{"compound": "Ba7F12Cl2", "space_group": "P-6", "method": "N12-SX", "calculated maximum gap around the Fermi energy [eV]": 7.715, "calculated highest occupied to lowest unoccupied eigenvalue gap [eV]": 7.715}
{"compound": "monoclinic lutetium oxide", "space_group": "C2/m, #12", "system": "neutral native Lu interstitial (Luᵢ), periodic cell with 30 atoms", "experiment": "undoped Lu2O3 (cubic, Ia-3): band gap = 5.8 eV", "method": "HSE06 hybrid DFT", "calculated maximum gap around the Fermi energy [eV]": 4.260, "calculated highest occupied to lowest unoccupied eigenvalue gap [eV]": 0.000}
{"compound": "ordered PtS₀.₅Se₁.₅", "system": "P atom occupying a Se lattice site (PSe) (site 2 of 2) in a sheet, site fraction 1/12", "method": "mTASK", "calculated maximum gap around the Fermi energy [eV]": 1.442, "calculated highest occupied to lowest unoccupied eigenvalue gap [eV]": 0.000}
{"compound": "rhombohedral C₇Si₅Ti₂", "space_group": "R3m, #160", "system": "N atom occupying a C lattice site (NC) (site 6 of 7), 3.57% N doping", "method": "PBE0", "calculated maximum gap around the Fermi energy [eV]": 1.264, "largest local spin magnetic moment μ_spin [μB]": 0.153}